Computed values

Within DFT (r2SCAN), VSr2O4Cl (space group Pbcm) (calculated at 600 K) is found to have a percentage ratio of third-order to harmonic forces under classical thermal sampling of 22, a percent of heat-carrying phonon scattering due to four-phonon processes of 16 and a percentage contribution of tunneling to thermal conductivity of 35.
Within DFT (r2SCAN), MnNd4OSe6 (space group P6_3mc) (calculated at 300 K) is found to have a percentage ratio of third-order to harmonic forces under classical thermal sampling of 17, a percent of heat-carrying phonon scattering due to four-phonon processes of 18 and a percentage contribution of tunneling to thermal conductivity of 48.
Within r2SCAN+U, VAlSbO6 (space group P4_2nm) (calculated at 600 K) is found to have a percentage ratio of third-order to harmonic forces under classical thermal sampling of 17, a percent of heat-carrying phonon scattering due to four-phonon processes of 5 and a percentage contribution of tunneling to thermal conductivity of 8.
Within DFT (r2SCAN), RuSr3LiO6 (space group R-3c) (calculated at 300 K) is found to have a percentage ratio of third-order to harmonic forces under classical thermal sampling of 16, a percent of heat-carrying phonon scattering due to four-phonon processes of 13 and a percentage contribution of tunneling to thermal conductivity of 15.
CuMoO4-III (space group P-1) (at 300 K) was studied in DFT (r2SCAN), where its percentage ratio of third-order to harmonic forces under classical thermal sampling equals 15, its percent of heat-carrying phonon scattering due to four-phonon processes equals 14 and its percentage contribution of tunneling to thermal conductivity equals 6.
Within DFT (r2SCAN), Ga7BN8 (space group Cm) (calculated at 300 K) is found to have a percentage ratio of third-order to harmonic forces under classical thermal sampling of 13 and a percent of heat-carrying phonon scattering due to four-phonon processes of 2.
Within r2SCAN+U, VNaSi2O6 pyroxene (calculated at 300 K) is found to have a percentage ratio of third-order to harmonic forces under classical thermal sampling of 14, a percent of heat-carrying phonon scattering due to four-phonon processes of 9 and a percentage contribution of tunneling to thermal conductivity of 7.
Within DFT (r2SCAN), CoSr3ON2 (space group P4/mmm) (calculated at 300 K) is found to have a percentage ratio of third-order to harmonic forces under classical thermal sampling of 20, a percent of heat-carrying phonon scattering due to four-phonon processes of 11 and a percentage contribution of tunneling to thermal conductivity of 4.
Within r2SCAN+U, CoMg14CaO16 (space group P4/mmm) (calculated at 600 K) is found to have a percentage ratio of third-order to harmonic forces under classical thermal sampling of 18 and a percent of heat-carrying phonon scattering due to four-phonon processes of 8.
Within r2SCAN+rVV10, Y2GeSe4 (space group Fd-3m) (calculated at 300 K) is found to have a percentage ratio of third-order to harmonic forces under classical thermal sampling of 21, a percent of heat-carrying phonon scattering due to four-phonon processes of 7 and a percentage contribution of tunneling to thermal conductivity of 12.
brownmillerite-type GaMnSr2O5 (calculated at 300 K) was studied in r2SCAN+U, where its percentage ratio of third-order to harmonic forces under classical thermal sampling equals 17, its percent of heat-carrying phonon scattering due to four-phonon processes equals 13 and its percentage contribution of tunneling to thermal conductivity equals 14.
Within r2SCAN+rVV10, WBa2S5 (space group I4mm) (calculated at 300 K) is found to have a percentage ratio of third-order to harmonic forces under classical thermal sampling of 18, a percent of heat-carrying phonon scattering due to four-phonon processes of 12 and a percentage contribution of tunneling to thermal conductivity of 12.